When TaVCN (P-6) is calculated with PET-OMat-S (machine-learned potential), the stiffness matrix element C44 is 138.0 GPa, the Poisson's ratio (Voigt–Reuss–Hill average) is 0.296, the polycrystalline longitudinal sound velocity is 6.746 km/s, the aggregate shear-wave velocity V_S is 3.632 km/s and the Debye temperature Θ_D from the average sound velocity is 546.8 K.

We ran DFT-PBEsol on InAuP2 (P-4m2) and found that its theoretical energy gap is 0.00 eV.

When GaFeO3 (R32) ((11-20)-plane biaxial strain: +2.4%) is calculated with DFT-PBE (remark: not the ground state), the (11-20) out-of-plane strain is -2.087 %.

We ran DFT-PBEsol on ordered Sn0.375Si0.625 (P-43m) (uniaxial strain ∥ [111]: +1.2%) and found that its strain energy is 1.379 meV per atom and its uniaxial stress σ (positive in tension) is 1.476 GPa.

When Tb3Ni2SnGe2 (Cmcm) is calculated with DFT-PBE, the volume per atom is 20.5 Å3/atom.

When ordered Sn0.5Si0.5O2 (Cmmm) ((010)-plane biaxial strain: +3%) is calculated with DFT-HSE06, the theoretical E_g (direct) is 2.871 eV.

In experiments on GaSb (sphalerite, F-43m) at ambient pressure, the density is 5.619 g/cm³. We ran rVV10 on gallium(III) antimonide (GaSb) (I4mm) (under an applied pressure of 1.5 GPa) and found that its ρ_calc is 6.052 g/cc, its nearest-neighbor distance averaged over all atoms is 2.717 Å and its mean bond length between the Sb site and its 3 nearest neighbours is 2.808 Å.

When Ba2TiSnO6 (P4/mmm) is calculated with DFT (LDA), the theoretical E_g (direct) is 1.813 eV.